Computed values

crystal & symmetry & case & functional & remark & Hall carrier concentration n$_H$ at 295 K (from the magnitude of the mean R$_H$) [×10²² cm⁻³] & carrier Hall mobility normalised to a mean free path of 1 nm at 295 K [cm²/Vs] \\
\hline
L12 LuPt3 & Pm-3m & r2SCAN structure & r²SCAN+SOC + Boltzmann transport with a constant mean free path & the same calculation in r2SCAN missed its lab check & 2.28 & 2.45 \\
D024 Pd$_3$Hf & - & r2SCAN structure & HSE06 + Boltzmann transport with a constant mean free path & the same calculation in r2SCAN missed its lab check & 1.94 & 0.874 \\